DFT results

Within r²SCAN+rVV10 with HSE06 band edges, the R-3m RbErO2(10-14)/F-43m GaSb(110) interface (remark: 4f levels left out) is found to have a ΔEv (RbErO2 relative to GaSb) of -2.40 eV and a ΔEc (RbErO2 relative to GaSb) of 2.08 eV.